DFT results

Task: estimate the r2SCAN result for orthorhombic Nd3AlGe3 (neodymium aluminum germanide) (Imm2, no. 44).
Answer: resistivity at 300 K of a square wire 8 nm wide in r2SCAN, with any correction for spin-orbit coupling 46.2 μΩ cm, Drude lifetime of the electrons at 300 K in r2SCAN, with any correction for spin-orbit coupling 10.8 fs, phonon-limited resistivity at 77 K by Ziman's formula 10.46 μΩ cm, plasma energy in r2SCAN, with any correction for spin-orbit coupling 2.79 eV, rise of the phonon-limited resistivity with temperature at 300 K in r2SCAN, with any correction for spin-orbit coupling 0.354 % per K and ratio of the highest to the lowest resistivity by direction in r2SCAN, with any correction for spin-orbit coupling 2.66

Task: estimate the r2SCAN result for monoclinic LaZnC (lanthanum zinc carbide) (C2/m, no. 12).
Answer: resistivity at 300 K of a square wire 8 nm wide in r2SCAN, with any correction for spin-orbit coupling 67.9 μΩ cm, Drude lifetime of the electrons at 300 K in r2SCAN, with any correction for spin-orbit coupling 4.7 fs, phonon-limited resistivity at 77 K by Ziman's formula 13.34 μΩ cm, plasma energy in r2SCAN, with any correction for spin-orbit coupling 3.69 eV, rise of the phonon-limited resistivity with temperature at 300 K in r2SCAN, with any correction for spin-orbit coupling 0.366 % per K and ratio of the highest to the lowest resistivity by direction in r2SCAN, with any correction for spin-orbit coupling 3.03

Task: estimate the r2SCAN result for orthorhombic La2NiN (lanthanum nickel nitride) (Cmcm, no. 63).
Answer: resistivity at 300 K of a square wire 8 nm wide in r2SCAN, with any correction for spin-orbit coupling 38.9 μΩ cm, Drude lifetime of the electrons at 300 K in r2SCAN, with any correction for spin-orbit coupling 8.2 fs, phonon-limited resistivity at 77 K by Ziman's formula in r2SCAN, with any correction for spin-orbit coupling 8.59 μΩ cm, plasma energy in r2SCAN, with any correction for spin-orbit coupling 3.41 eV, rise of the phonon-limited resistivity with temperature at 300 K in r2SCAN, with any correction for spin-orbit coupling 0.363 % per K and ratio of the highest to the lowest resistivity by direction 8.92

Task: estimate the r2SCAN result for trigonal Ho3Cu2Ga4 intermetallic (P3m1, no. 156).
Answer: resistivity at 300 K of a square wire 8 nm wide in r2SCAN, with any correction for spin-orbit coupling 64.6 μΩ cm, Drude lifetime of the electrons at 300 K 14.7 fs, phonon-limited resistivity at 77 K by Ziman's formula in r2SCAN, with any correction for spin-orbit coupling 11.03 μΩ cm, plasma energy in r2SCAN 2.43 eV, rise of the phonon-limited resistivity with temperature at 300 K in r2SCAN, with any correction for spin-orbit coupling 0.349 % per K and ratio of the highest to the lowest resistivity by direction in r2SCAN, with any correction for spin-orbit coupling 5.68

Q: What does r2SCAN give for hexagonal Sc4GeN3 (P63/mmc, no. 194)?
A: The resistivity at 300 K of a square wire 8 nm wide in r2SCAN, with any correction for spin-orbit coupling is 43.9 μΩ cm, the Drude lifetime of the electrons at 300 K in r2SCAN, with any correction for spin-orbit coupling is 13.2 fs, the phonon-limited resistivity at 77 K by Ziman's formula in r2SCAN, with any correction for spin-orbit coupling is 6.76 μΩ cm, the plasma energy in r2SCAN, with any correction for spin-orbit coupling is 3.37 eV, the rise of the phonon-limited resistivity with temperature at 300 K is 0.358 % per K and the ratio of the highest to the lowest resistivity by direction in r2SCAN, with any correction for spin-orbit coupling is 9.24.

Q: What does r2SCAN give for hexagonal Ti3SiN2 (P63/mmc, no. 194)?
A: The resistivity at 300 K of a square wire 8 nm wide in r2SCAN, with any correction for spin-orbit coupling is 65.4 μΩ cm, the Drude lifetime of the electrons at 300 K is 9.24 fs, the phonon-limited resistivity at 77 K by Ziman's formula in r2SCAN, with any correction for spin-orbit coupling is 3.96 μΩ cm, the plasma energy in r2SCAN is 3.17 eV, the rise of the phonon-limited resistivity with temperature at 300 K in r2SCAN, with any correction for spin-orbit coupling is 0.447 % per K and the ratio of the highest to the lowest resistivity by direction in r2SCAN, with any correction for spin-orbit coupling is 1.24.

Task: estimate the r2SCAN result for orthorhombic YPdZn intermetallic (Pnma, no. 62).
Answer: resistivity at 300 K of a square wire 8 nm wide in r2SCAN, with any correction for spin-orbit coupling 25.2 μΩ cm, Drude lifetime of the electrons at 300 K in r2SCAN, with any correction for spin-orbit coupling 10.6 fs, phonon-limited resistivity at 77 K by Ziman's formula in r2SCAN, with any correction for spin-orbit coupling 5.24 μΩ cm, plasma energy in r2SCAN 4.10 eV, rise of the phonon-limited resistivity with temperature at 300 K in r2SCAN, with any correction for spin-orbit coupling 0.349 % per K and ratio of the highest to the lowest resistivity by direction in r2SCAN, with any correction for spin-orbit coupling 3.56

Q: What does r2SCAN give for Zr8N5 (P-4m2)?
A: The resistivity at 300 K of a square wire 8 nm wide in r2SCAN, with any correction for spin-orbit coupling is 50.7 μΩ cm, the Drude lifetime of the electrons at 300 K in r2SCAN, with any correction for spin-orbit coupling is 8.8 fs, the phonon-limited resistivity at 77 K by Ziman's formula in r2SCAN, with any correction for spin-orbit coupling is 5.98 μΩ cm, the plasma energy in r2SCAN, with any correction for spin-orbit coupling is 3.16 eV, the rise of the phonon-limited resistivity with temperature at 300 K in r2SCAN, with any correction for spin-orbit coupling is 0.421 % per K and the ratio of the highest to the lowest resistivity by direction in r2SCAN, with any correction for spin-orbit coupling is 1.91.

Q: What does r2SCAN give for rhombohedral Sc2AsS (R-3m, no. 166)?
A: The resistivity at 300 K of a square wire 8 nm wide in r2SCAN, with any correction for spin-orbit coupling is 37.0 μΩ cm, the Drude lifetime of the electrons at 300 K in r2SCAN, with any correction for spin-orbit coupling is 11.0 fs, the phonon-limited resistivity at 77 K by Ziman's formula in r2SCAN, with any correction for spin-orbit coupling is 1.93 μΩ cm, the plasma energy in r2SCAN, with any correction for spin-orbit coupling is 4.93 eV, the rise of the phonon-limited resistivity with temperature at 300 K in r2SCAN, with any correction for spin-orbit coupling is 0.384 % per K and the ratio of the highest to the lowest resistivity by direction is 1.10.

Task: estimate the r2SCAN result for cubic YPd3S4 (yttrium palladium sulfide) (Pm-3n, no. 223).
Answer: resistivity at 300 K of a square wire 8 nm wide in r2SCAN, with any correction for spin-orbit coupling 115.6 μΩ cm, Drude lifetime of the electrons at 300 K in r2SCAN, with any correction for spin-orbit coupling 8.2 fs, phonon-limited resistivity at 77 K by Ziman's formula in r2SCAN, with any correction for spin-orbit coupling 16.02 μΩ cm, plasma energy in r2SCAN 2.55 eV, rise of the phonon-limited resistivity with temperature at 300 K in r2SCAN, with any correction for spin-orbit coupling 0.365 % per K and ratio of the highest to the lowest resistivity by direction in r2SCAN, with any correction for spin-orbit coupling 1.00

Q: What does r2SCAN give for orthorhombic HoRu2SiC (Cmcm, no. 63)?
A: The resistivity at 300 K of a square wire 8 nm wide in r2SCAN, with any correction for spin-orbit coupling is 43.9 μΩ cm, the Drude lifetime of the electrons at 300 K in r2SCAN, with any correction for spin-orbit coupling is 10.8 fs, the phonon-limited resistivity at 77 K by Ziman's formula in r2SCAN, with any correction for spin-orbit coupling is 4.94 μΩ cm, the plasma energy in r2SCAN is 3.46 eV, the rise of the phonon-limited resistivity with temperature at 300 K in r2SCAN, with any correction for spin-orbit coupling is 0.394 % per K and the ratio of the highest to the lowest resistivity by direction in r2SCAN, with any correction for spin-orbit coupling is 1.65.

Task: estimate the r2SCAN result for orthorhombic Ba2LaO3 (barium lanthanum oxide) (Immm, no. 71).
Answer: resistivity at 300 K of a square wire 8 nm wide in r2SCAN, with any correction for spin-orbit coupling 51.1 μΩ cm, Drude lifetime of the electrons at 300 K in r2SCAN, with any correction for spin-orbit coupling 9.4 fs, phonon-limited resistivity at 77 K by Ziman's formula in r2SCAN, with any correction for spin-orbit coupling 4.50 μΩ cm, plasma energy in r2SCAN 3.90 eV, rise of the phonon-limited resistivity with temperature at 300 K in r2SCAN, with any correction for spin-orbit coupling 0.381 % per K and ratio of the highest to the lowest resistivity by direction in r2SCAN, with any correction for spin-orbit coupling 1.37

Task: estimate the r2SCAN result for V2InC (P63/mmc).
Answer: resistivity at 300 K of a square wire 8 nm wide in r2SCAN, with any correction for spin-orbit coupling 36.0 μΩ cm, Drude lifetime of the electrons at 300 K in r2SCAN, with any correction for spin-orbit coupling 13.5 fs, phonon-limited resistivity at 77 K by Ziman's formula in r2SCAN, with any correction for spin-orbit coupling 2.24 μΩ cm, plasma energy in r2SCAN, with any correction for spin-orbit coupling 3.68 eV, rise of the phonon-limited resistivity with temperature at 300 K in r2SCAN, with any correction for spin-orbit coupling 0.427 % per K and ratio of the highest to the lowest resistivity by direction 1.52

Q: What does r2SCAN give for Y3Co2B2N3 (I4/mmm)?
A: The resistivity at 300 K of a square wire 8 nm wide in r2SCAN, with any correction for spin-orbit coupling is 53.5 μΩ cm, the Drude lifetime of the electrons at 300 K in r2SCAN, with any correction for spin-orbit coupling is 43.0 fs, the phonon-limited resistivity at 77 K by Ziman's formula in r2SCAN, with any correction for spin-orbit coupling is 1.50 μΩ cm, the plasma energy in r2SCAN, with any correction for spin-orbit coupling is 2.21 eV, the rise of the phonon-limited resistivity with temperature at 300 K in r2SCAN, with any correction for spin-orbit coupling is 0.454 % per K and the ratio of the highest to the lowest resistivity by direction in r2SCAN, with any correction for spin-orbit coupling is 1.88.

Task: estimate the r2SCAN result for rhombohedral Ga2Ti5N3 (gallium titanium nitride) (R-3m, no. 166).
Answer: resistivity at 300 K of a square wire 8 nm wide in r2SCAN, with any correction for spin-orbit coupling 69.5 μΩ cm, Drude lifetime of the electrons at 300 K in r2SCAN, with any correction for spin-orbit coupling 9.9 fs, phonon-limited resistivity at 77 K by Ziman's formula 4.29 μΩ cm, plasma energy in r2SCAN, with any correction for spin-orbit coupling 2.94 eV, rise of the phonon-limited resistivity with temperature at 300 K in r2SCAN, with any correction for spin-orbit coupling 0.449 % per K and ratio of the highest to the lowest resistivity by direction in r2SCAN, with any correction for spin-orbit coupling 1.38